Simulation summary

one Ne atom on free-standing graphene with a six-atom hole (one ring) whose 6 rim atoms each carry one H; transition-state theory on HSE06-D3(BJ) on r²SCAN+rVV10 geometries (remark: not checked against measurements; rough, by a factor of ten or more; no tunnelling); base-10 logarithm of the membrane-crossing rate per opening in s⁻¹ from the gas phase at 1 bar and 25 °C -8.9; base-10 logarithm of the membrane-crossing rate per opening in s⁻¹ from the gas phase at 1 bar and 400 °C -0.4
one Ar atom on free-standing graphene with a six-atom hole (one ring) whose 6 rim atoms each carry one H; transition-state theory on r²SCAN+rVV10 (remark: not checked against measurements; rough, by a factor of ten or more; no tunnelling); base-10 logarithm of the membrane-crossing rate per opening in s⁻¹ from the gas phase at 1 bar and 25 °C -31.3; log10(A/s⁻¹) for barrier crossing through the sheet, per pore, from the gas at 1 bar and 25 °C 5.6; base-10 logarithm of the membrane-crossing rate per opening in s⁻¹ from the gas phase at 1 bar and 400 °C -10.5; log10(A/s⁻¹) for barrier crossing through the sheet, per pore, from the gas at 1 bar and 400 °C 5.8
single Xe atom on a pristine freestanding hexagonal SiO2 bilayer; transition-state theory on RPBE-D3(0) on r²SCAN+rVV10 geometries (remark: not checked against measurements; rough, by a factor of ten or more; no tunnelling); base-10 logarithm of the membrane-crossing rate per opening in s⁻¹ from the gas phase at 1 bar and 25 °C -55.0; base-10 logarithm of the membrane-crossing rate per opening in s⁻¹ from the gas phase at 1 bar and 400 °C -21.3
single Kr atom on a pristine freestanding hexagonal SiO2 bilayer; transition-state theory on rev-vdW-DF2 on r²SCAN+rVV10 geometries (remark: not checked against measurements; rough, by a factor of ten or more; no tunnelling); base-10 logarithm of the membrane-crossing rate per opening in s⁻¹ from the gas phase at 1 bar and 25 °C -25.6; base-10 logarithm of the membrane-crossing rate per opening in s⁻¹ from the gas phase at 1 bar and 400 °C -8.2
one NH3 molecule on free-standing graphene with a six-atom hole (one ring) whose 6 rim atoms are replaced by O; transition-state theory on rev-vdW-DF2 on r²SCAN+rVV10 geometries (remark: not checked against measurements; rough, by a factor of ten or more; no tunnelling); base-10 logarithm of the membrane-crossing rate per opening in s⁻¹ from the gas phase at 1 bar and 25 °C -1.6; base-10 logarithm of the membrane-crossing rate per opening in s⁻¹ from the gas phase at 1 bar and 400 °C 2.4
one Ar atom on free-standing monolayer 1H-MoS2 with one Mo vacancy; transition-state theory on r²SCAN+rVV10 (remark: not checked against measurements; a lower site may be missing; rough, by a factor of ten or more; no tunnelling); base-10 logarithm of the membrane-crossing rate per opening in s⁻¹ from the gas phase at 1 bar and 25 °C -65.3; log10(A/s⁻¹) for barrier crossing through the sheet, per pore, from the gas at 1 bar and 25 °C 5.7; base-10 logarithm of the membrane-crossing rate per opening in s⁻¹ from the gas phase at 1 bar and 400 °C -25.5; log10(A/s⁻¹) for barrier crossing through the sheet, per pore, from the gas at 1 bar and 400 °C 5.9
one N atom on free-standing pristine graphene; transition-state theory on HSE06-D3(BJ) on r²SCAN+rVV10 geometries (remark: not checked against measurements; bonds of the sheet break open; the atom probably desorbs more easily than it passes; rough, by a factor of ten or more; no tunnelling); log_10[k(25 °C)/s⁻¹] for crossing the sheet-penetration barrier from the site where it lands -64.4; log_10[k(400 °C)/s⁻¹] for crossing the sheet-penetration barrier from the site where it lands -21.1
single chlorine atom on a suspended graphene membrane with one carbon atom missing; transition-state theory on rev-vdW-DF2 on r²SCAN+rVV10 geometries (remark: not checked against measurements; the atom probably desorbs more easily than it passes; rough, by a factor of ten or more; no tunnelling); log_10[k(25 °C)/s⁻¹] for crossing the sheet-penetration barrier from the site where it lands -59.9; log_10[k(400 °C)/s⁻¹] for crossing the sheet-penetration barrier from the site where it lands -19.8
one He atom on free-standing graphene with a six-atom hole (one ring); transition-state theory on rev-vdW-DF2 on r²SCAN+rVV10 geometries (remark: not checked against measurements; rough, by a factor of ten or more; no tunnelling); base-10 logarithm of the membrane-crossing rate per opening in s⁻¹ from the gas phase at 1 bar and 25 °C 5.1; base-10 logarithm of the membrane-crossing rate per opening in s⁻¹ from the gas phase at 1 bar and 400 °C 6.6
single F atom on a pristine freestanding 1H-WS2 monolayer; transition-state theory on rev-vdW-DF2 on r²SCAN+rVV10 geometries (remark: not checked against measurements; the atom probably desorbs more easily than it passes; rough, by a factor of ten or more; no tunnelling); log_10[k(25 °C)/s⁻¹] for crossing the sheet-penetration barrier from the site where it lands -46.6; log_10[k(400 °C)/s⁻¹] for crossing the sheet-penetration barrier from the site where it lands -14.3
single HF molecule on freestanding ML h-BN with one O-substituted nanopore (central N + 3 nearest neighbors removed, 6 edge atoms replaced); transition-state theory on RPBE-D3(0) on r²SCAN+rVV10 geometries (remark: not checked against measurements; rough, by a factor of ten or more; no tunnelling); base-10 logarithm of the membrane-crossing rate per opening in s⁻¹ from the gas phase at 1 bar and 25 °C -2.3; base-10 logarithm of the membrane-crossing rate per opening in s⁻¹ from the gas phase at 1 bar and 400 °C 2.0
Ne/h-BN (one atom on a pristine free-standing monolayer); transition-state theory on HSE06-D3(BJ) on r²SCAN+rVV10 geometries (remark: not checked against measurements; bonds of the sheet break open; rough, by a factor of ten or more; no tunnelling); base-10 logarithm of the membrane-crossing rate per opening in s⁻¹ from the gas phase at 1 bar and 25 °C -204.7; base-10 logarithm of the membrane-crossing rate per opening in s⁻¹ from the gas phase at 1 bar and 400 °C -87.3
lone F atom on a substrate-free monolayer of hexagonal BN with one vacant B site; transition-state theory on rev-vdW-DF2 on r²SCAN+rVV10 geometries (remark: not checked against measurements; only between two bound sites, not for getting free; leaving the opening costs more; rough, by a factor of ten or more; no tunnelling); log_10[k(25 °C)/s⁻¹] for crossing the sheet-penetration barrier from the site where it lands -3.7; log_10[k(400 °C)/s⁻¹] for crossing the sheet-penetration barrier from the site where it lands 5.4
single bromine atom on a suspended graphene membrane with one carbon atom missing; transition-state theory on HSE06-D3(BJ) on r²SCAN+rVV10 geometries (remark: not checked against measurements; the atom probably desorbs more easily than it passes; rough, by a factor of ten or more; no tunnelling); log_10[k(25 °C)/s⁻¹] for crossing the sheet-penetration barrier from the site where it lands -78.5; log_10[k(400 °C)/s⁻¹] for crossing the sheet-penetration barrier from the site where it lands -28.2
one Ar atom on free-standing pristine monolayer InSe; transition-state theory on HSE06-D3(BJ) on r²SCAN+rVV10 geometries (remark: not checked against measurements; rough, by a factor of ten or more; no tunnelling); base-10 logarithm of the membrane-crossing rate per opening in s⁻¹ from the gas phase at 1 bar and 25 °C -78.8; base-10 logarithm of the membrane-crossing rate per opening in s⁻¹ from the gas phase at 1 bar and 400 °C -31.6
isolated He atom on unsupported monolayer MoS2 (1H phase) with one upper-surface S vacancy; transition-state theory on RPBE-D3(0) on r²SCAN+rVV10 geometries (remark: not checked against measurements; rough, by a factor of ten or more; no tunnelling); base-10 logarithm of the membrane-crossing rate per opening in s⁻¹ from the gas phase at 1 bar and 25 °C -84.1; base-10 logarithm of the membrane-crossing rate per opening in s⁻¹ from the gas phase at 1 bar and 400 °C -33.5
one Kr atom on free-standing graphene with a six-atom hole (one ring); transition-state theory on RPBE-D3(0) on r²SCAN+rVV10 geometries (remark: not checked against measurements; rough, by a factor of ten or more; no tunnelling); base-10 logarithm of the membrane-crossing rate per opening in s⁻¹ from the gas phase at 1 bar and 25 °C -5.6; base-10 logarithm of the membrane-crossing rate per opening in s⁻¹ from the gas phase at 1 bar and 400 °C 1.0
one N2 molecule on free-standing pristine hexagonal bilayer SiO2; transition-state theory on RPBE-D3(0) on r²SCAN+rVV10 geometries (remark: not checked against measurements; rough, by a factor of ten or more; no tunnelling); base-10 logarithm of the membrane-crossing rate per opening in s⁻¹ from the gas phase at 1 bar and 25 °C -11.9; base-10 logarithm of the membrane-crossing rate per opening in s⁻¹ from the gas phase at 1 bar and 400 °C -2.4
Xe-graphene system (single atom, defect-free sheet, no substrate); transition-state theory on r²SCAN+rVV10 (remark: not checked against measurements; bonds of the sheet break open; rough, by a factor of ten or more; no tunnelling); base-10 logarithm of the membrane-crossing rate per opening in s⁻¹ from the gas phase at 1 bar and 25 °C -336.8; log10(A/s⁻¹) for barrier crossing through the sheet, per pore, from the gas at 1 bar and 25 °C 5.0; base-10 logarithm of the membrane-crossing rate per opening in s⁻¹ from the gas phase at 1 bar and 400 °C -146.2; log10(A/s⁻¹) for barrier crossing through the sheet, per pore, from the gas at 1 bar and 400 °C 5.2
lone S atom on a substrate-free monolayer of hexagonal BN with one vacant N site, the relaxed defect's two sides differ, and one is called the upper; transition-state theory on HSE06-D3(BJ) on r²SCAN+rVV10 geometries (remark: not checked against measurements; only between two bound sites, not for getting free; leaving the opening costs more; rough, by a factor of ten or more; no tunnelling); log10 of the rate of crossing the barrier through the sheet in s⁻¹ (from where it lands from above, 25 °C) -18.5; log10 of the rate of crossing the barrier through the sheet in s⁻¹ (from where it lands from above, 400 °C) -1.2
lone Ar atom on a substrate-free monolayer of hexagonal BN with one vacant N site, the relaxed defect's two sides differ, and one is called the upper; transition-state theory on rev-vdW-DF2 on r²SCAN+rVV10 geometries (remark: not checked against measurements; rough, by a factor of ten or more; no tunnelling); base-10 logarithm of the membrane-crossing rate per opening in s⁻¹ from the gas phase at 1 bar and 25 °C -140.9; base-10 logarithm of the membrane-crossing rate per opening in s⁻¹ from the gas phase at 1 bar and 400 °C -59.2
one He atom on free-standing pristine monolayer h-BN; transition-state theory on RPBE-D3(0) on r²SCAN+rVV10 geometries (remark: not checked against measurements; rough, by a factor of ten or more; no tunnelling); base-10 logarithm of the membrane-crossing rate per opening in s⁻¹ from the gas phase at 1 bar and 25 °C -150.8; base-10 logarithm of the membrane-crossing rate per opening in s⁻¹ from the gas phase at 1 bar and 400 °C -63.2
one Ar atom on free-standing pristine monolayer 1H-MoSe2; transition-state theory on rev-vdW-DF2 on r²SCAN+rVV10 geometries (remark: not checked against measurements; rough, by a factor of ten or more; no tunnelling); base-10 logarithm of the membrane-crossing rate per opening in s⁻¹ from the gas phase at 1 bar and 25 °C -172.1; base-10 logarithm of the membrane-crossing rate per opening in s⁻¹ from the gas phase at 1 bar and 400 °C -73.2
single He atom on a pristine freestanding hexagonal SiO2 bilayer; transition-state theory on r²SCAN+rVV10 (remark: not checked against measurements; rough, by a factor of ten or more; no tunnelling); base-10 logarithm of the membrane-crossing rate per opening in s⁻¹ from the gas phase at 1 bar and 25 °C 5.8; log10(A/s⁻¹) for barrier crossing through the sheet, per pore, from the gas at 1 bar and 25 °C 7.0; base-10 logarithm of the membrane-crossing rate per opening in s⁻¹ from the gas phase at 1 bar and 400 °C 6.7; log10(A/s⁻¹) for barrier crossing through the sheet, per pore, from the gas at 1 bar and 400 °C 7.2